Calculated properties

We ran transition-state theory on ωB97M-V//r²SCAN+rVV10 on the reaction O-H* + HfCpCl3 → O-HfCl3* + CpH (HfCpCl3 = trichloro(cyclopentadienyl)hafnium) at a full inhibitor layer of acetic acid (bound by AcOH + OH* → C2H3O2* + H2O; 3.4 per nm²), less one molecule per cell, on amorphous SiO₂ film surface with an areal OH density of 4.1/nm² (surface cell area 1.45 nm², p = 10 Pa) (remark: not checked against measurements; one patch of a glass that a learned potential made; the slab has a lower form; with estimated vibrations) and found that its log10(r_net / s⁻¹) per site at 150 °C, competing reactions neglected is -8.7, its log10(r_net / s⁻¹) per site at 250 °C, competing reactions neglected is -7.5 and its log10(r_net / s⁻¹) per site at 350 °C, competing reactions neglected is -6.7.
We ran transition-state theory on rev-vdW-DF2//r²SCAN+rVV10 on the reaction Mo(CO)6 → Mo(CO)5* + CO at a full inhibitor layer of benzenethiol (bound by PhSH + NH2* → C6H5S* + NH3; 3.4 per nm²), less one molecule per cell, on a-Si₃N₄ with 4.3 NH₂/nm² and 4.3 NH/nm² (surface cell area 1.16 nm², p = 10 Pa) (remark: not checked against measurements; an unconfirmed saddle; its edge-sharing tetrahedra may be unusually reactive; one patch of a glass that a learned potential made; the slab has a lower form; with estimated vibrations) and found that its log10(r_net / s⁻¹) per site at 150 °C, competing reactions neglected is -13.8, its log10(r_net / s⁻¹) per site at 250 °C, competing reactions neglected is -11.3 and its log10(r_net / s⁻¹) per site at 350 °C, competing reactions neglected is -9.6.